* Ti₂SnBaO₆ [Amm2]: DFT (PBEsol) harmonic mean of the directional hole effective masses 0.999 m_e, Voigt–Reuss–Hill shear modulus 48.75 GPa, E_VRH 120.8 GPa, Poisson's ratio νH in the Hill approximation 0.238, longitudinal sound speed in the polycrystalline material 4.990 km/s
* CrBaOF₄ [Fdd2]: PBE+U net spin moment 0.29 μB/atom
* L10 MnGa [P4/mmm], spins ferromagnetic: DFT (PBEsol) near-Fermi-level density of states (DOS, window half-width ≈ 0.4 eV) 0.521 states/eV per atom, spin polarisation of the electronic states near the Fermi level -30.78 %, maximum atom-resolved spin moment 2.416 Bohr magnetons
* Nb₂MgCaP₄ [P4/mmm]: DFT (PBE) lowest optical-branch frequency at the BZ center (negative for an imaginary mode) 54.25 cm⁻¹